Computed values

| compound | system | functional | remark | EB(O 1s) (adsorbate-free surface E_vac = 0, calibrated to one experimental line) [eV] | O 1s core-level shift with respect to the substrate line [eV] |
|---|---|---|---|---|---|
| OH-terminated α-cristobalite SiO2(101) bearing 4.9 single Si–OH groups per square nanometer | O atom (bonded to C and Zr; one of 4 alike) of intact adsorbed Zr(OiPr)4, areal coverage of 0.61 per square nanometer | PBEsol ΔSCF on r²SCAN+rVV10 geometries | its lab check passed, but had no case like this; at best metastable, as a reacted form is lower | 536.26 | -1.69 |